Computed values

At the PBEsol on HSE06 geometries level, Be on Si's site next to S on C's site in 4H-SiC (space group P63mc) (4H polytype, charge +1, spin 1/2, on the hexagonal site of Si and the quasi-cubic site of C, about C1 symmetry, nucleus: Si with 4 C at 1.87 to 1.89 Å, 1.87 Å from the atom with the most spin, the lower in isotropic coupling's size of 2 such) (remark: the isotropic part lacks core polarization) shows an isotropic part of the ²⁹Si hyperfine tensor of 12.6 MHz and a silicon-29 dipolar hyperfine coupling constant (A∥ − A$_{iso}$)/2 of 0.22 MHz.